DFT results

theta-Al2O3 (C2/m), Si on Al's site next to a vacancy of O by HSE06 (remark: Si_Al–v_O(+3) is lower with its parts further apart) → transition level above valence band (+3/+1) 2.54 eV, transition level below conduction band (+3/+1) 4.03 eV
Cu3FeNi12 (P4/mmm, #123) by r2SCAN+SOC → magnetic anisotropy constant -0.16 MJ/m³, magnetic anisotropy energy -0.013 meV per magnetic atom
Ir2ScSi2 (I4/mmm, #139), 193Ir Mössbauer spectrum by r2SCAN → quadrupole splitting (Ir) 0.33 mm/s, field gradient Vzz (Ir) 2.14 ×10²¹ V/m², field gradient's asymmetry (Ir) 0.00
GaInIrO6 (P-31c, #163) by r2SCAN → net magnetic moment 0.00 μB per atom
BaIr2GaP (I4mm) by r2SCAN → quadrupole coupling size (Ir) 283 MHz, highest NQR line (Ir) 148 MHz
Ir2VW (Cmmm, #65) by r2SCAN → field gradient Vzz (Ir) 5.02 ×10²¹ V/m², field gradient's asymmetry (Ir) 0.62, quadrupole coupling size (Ir) 99.0 MHz, highest NQR line (Ir) 52.6 MHz
Li5O4Pt (P-1, #2) by r2SCAN shifted to the HSE06 gap → refractive index at 589 nm 1.84
Al8Fe4Zr (I4/mmm, #139) by r2SCAN+SOC → magnetic anisotropy constant -0.18 MJ/m³, magnetic anisotropy energy -0.052 meV per magnetic atom
Ti2Pd2Au (Cmcm) by r2SCAN → field gradient Vzz (Au) -14.3 ×10²¹ V/m², field gradient's asymmetry (Au) 0.10, quadrupole coupling size (Au) 189 MHz, highest NQR line (Au) 94.9 MHz
Al6Ge5(11-20) on a Th3N4(0001) substrate by r2SCAN+rVV10 with HSE06 band edges → valence offset (film less substrate) 1.00 eV, conduction offset (film less substrate) -0.44 eV
Au3BiCa2 (P6/mmm, #191), 197Au Mössbauer spectrum by r2SCAN → quadrupole splitting (Au) 3.36 mm/s, field gradient Vzz (Au) 31.3 ×10²¹ V/m², field gradient's asymmetry (Au) 0.28
CeCl8KNa2 (P2/m, #10) by r2SCAN+rVV10 shifted to the HSE06 gap → refractive index at 589 nm 1.66